* trigonal WTaSe$_{2}$Te$_{2}$ in P3m1, trigonal, Cl atom occupying a Se lattice site (site 2 of 4), 1 in 12: r²SCAN+rVV10 density of states within about 0.4 eV of the Fermi energy 0.377 states/eV per atom
* orthorhombic Ni$_{4}$PtMn$_{3}$ in Cmmm, orthorhombic, Fe atom occupying a Pt lattice site, 1 in 4: DFT (PBEsol) density of states within about 0.4 eV of the Fermi energy 1.015 states/eV per atom, spin polarization near the Fermi level 16.72 %, net spin magnetization integrated over the cell 53.8 Bohr magnetons, maximum atom-resolved spin moment 3.397 Bohr magnetons
* trigonal AlZr$_{6}$Te$_{2}$ in P31m, trigonal: r²SCAN-L density of states within about 0.4 eV of the Fermi energy 0.775 states/eV per atom
* Y4PtZn2Al in R-3m: r²SCAN+SOC density of states within about 0.4 eV of the Fermi energy 0.507 states/eV per atom
* Sc4HfNi5 in P4/mmm, neutral Hf vacancy, 40-atom cell: N12 density of states within about 0.4 eV of the Fermi energy 0.746 states/eV per atom
* rhombohedral V$_{2}$NbC$_{2}$ in R$\bar{3}$m, rhombohedral, neutral vanadium monovacancy, 35-atom cell: BEEF-vdW density of states within about 0.4 eV of the Fermi energy 0.553 states/eV per atom
* orthorhombic IrTaSi in Pnma, orthorhombic, vanadium atom occupying a Ta lattice site, 1 in 8: TM density of states within about 0.4 eV of the Fermi energy 0.369 states/eV per atom
* tetragonal chromium mononitride in I4/mmm, tetragonal, Pb atom occupying a Cr lattice site, 1 in 16: r²SCAN+rVV10 density of states within about 0.4 eV of the Fermi energy 0.142 states/eV per atom, spin polarization near the Fermi level -12.64 %, net spin magnetization integrated over the cell 2.778 Bohr magnetons, maximum atom-resolved spin moment 2.514 Bohr magnetons